With HSE06 with spin-orbit coupling where it matters, over all directions, we obtain for orthorhombic Ba4Ga6O13 (Iba2, no. 45) an effective mass of electrons of 0.40 mₑ.